Within rev-vdW-DF2, AlB2N3 in Cmcm is found to have a volume per atom of 9.4 Å^3/atom.
orthorhombic ordered Ge$_{1.5}$Si$_{1.5}$N$_4$ in Imm2 (biaxially strained by +2.25% in the (100) plane) was studied in MACE-MPA-0 (machine-learned potential), where its volume per atom equals 9.6 Å^3/atom.
In2Ag3Ge2 in C2/m was studied in DFT-LDA (remark: doubtful: it relaxed to a cell whose proportions differ from the given one's by over 8%), where its volume per atom equals 18.8 Å^3/atom.
Within PW91, trigonal GaSi$_2$ in P-3m1 is found to have a volume per atom of 16.5 Å^3/atom.